[r²SCAN] Gd2Tl (space group P63/mmc, no. 194): optical dielectric constant (real part, 633 nm) = 0.03, imaginary dielectric function ε2(633 nm) = 17
[r²SCAN] Sc2MgAu (space group P4/mmm, no. 123): density of states at the Fermi energy = 0.28 per eV per atom
[r²SCAN] MgCd2(PO4)2 (space group P-1, no. 2): splitting of the top two valence bands = 0.06 eV
[r²SCAN] Zr2MnFe (space group Fm-3m, no. 225): ħω_p = 5.29 eV, r.m.s. Fermi speed = 4.22 ×10⁵ m/s, ρ0λ product = 8.09 ×10⁻¹⁶ Ω m², current spin polarization = 14 %
[r²SCAN] TmFe4B (space group P6/mmm, no. 191): net moment of the non-4f electrons = 8.37 μB per formula unit, magnetization μ₀M without 4f moments = 1.27 T, percent spin polarization at the Fermi level excluding 4f moments = -8
[r²SCAN] Rb2Na(O2)4 (space group C2/m, no. 12): O–O nearest-neighbor distance = 1.28 Å, minimum sodium–oxygen bond distance d_min = 2.39 Å, minimum rubidium–oxygen bond distance d_min = 2.92 Å
[r²SCAN+rVV10] CsEuPSe4 (space group P21/m, no. 11): formation energy relative to the convex hull = 0.0 meV per atom, cohesive energy = 3.70 eV/atom, ρ = 4.89 g/cm3
[r²SCAN] PtAuAl2 (space group P4mm, no. 99): modulus of rigidity (G) = 58.7 GPa, elastic modulus = 156 GPa, Poisson ratio (ν) = 0.32, ρ = 11.8 g/cm3, inverse volume compressibility = 146 GPa, AU = 2.5
[r²SCAN] SrLaMg2Ni (space group P4/mmm, no. 123): imaginary part of the interband dielectric function at 3 eV = 11, imaginary part of the interband dielectric function at 5 eV = 4.4
[r²SCAN] NbVWMo2 (space group P21/m, no. 11): electric field gradient (EFG) Vzz at niobium nuclei = -0.94 ×10²¹ V/m², Nb quadrupolar asymmetry parameter ηQ = 0.67, Nb NQCC (absolute value) = 7.26 MHz, highest NQR transition frequency for Nb = 1.17 MHz, electric field gradient (EFG) Vzz at vanadium nuclei = -0.30 ×10²¹ V/m², V quadrupolar asymmetry parameter ηQ = 0.12
[r²SCAN] Fe4GaSb12 (space group Im-3): Fe spin moment magnitude (with SOC) = 1.68 μB
[HSE] NbBO4 (space group I-4, no. 82): calculated band gap = 6.1 eV
[r²SCAN] Sr2PdAuAs2 (space group P-6m2): imaginary part of the interband dielectric function at 3 eV = 7.8, imaginary part of the interband dielectric function at 5 eV = 5.9
[r²SCAN+rVV10] K2LaAcTe4 (space group P2/m): formation energy relative to the convex hull = 3 meV per atom, cohesive energy = 4.24 eV/atom, ρ = 5.01 g/cm3, SOC-corrected formation energy = -1.744 eV/atom
[r²SCAN+rVV10] AgPdSbSe3 (space group P212121): me* = 0.51 m_0
[HSE] manganoquadratite (AgMnAsS3): calculated min. direct gap = 2.06 eV